hexagonal Al$_3$TiZr$_2$ in P6$_3$/mmc, no. 194; EAM (force field) (remark: without LO-TO splitting); ω$_{max}$(Γ) 385 cm⁻¹
rutile-type iridium oxide, Ca incorporated on the Ir sublattice (Ca$_{Ir}$), 1 in 8; BEEF-vdW; density of states within about 0.4 eV of the Fermi energy 0.580 states/eV per atom